Computed values

Crystal & Symmetry & System & Theory & Relaxation volume change ΔV$_{rel}$ on pairing [Å³] & Maximum displacement d$_{max}$ of the host atoms [Å] & Partial charge on silicon from Bader analysis [e] & Shortest Si-Cu interatomic distance [Å] & off-centre shift of silicon relative to its lattice site [Å] \\
\hline
Cu & Fm-3m, no. 225 & Si_Cu–Si_Cu defect pair, 108-site cell, d$_{pair}$ = 2.72 Å, site-to-site distance 2.53 Å, 4 host neighbors in common & r2SCAN & 0.3 & 0.04 & 0.11 & 2.45 & 0.10 \\